Computed values

[r2SCAN] NiAl (space group Pm-3m), free-standing 0.61 nm thick (110) film, 3 atomic layers, with 8.6 Cl atoms/nm² adsorbed in an ordered layer on the top face: relaxed interlayer distance between layers 1 and 2 from the top = 1.964 angstrom, relaxed interlayer distance between layers 2 and 3 from the top = 2.022 angstrom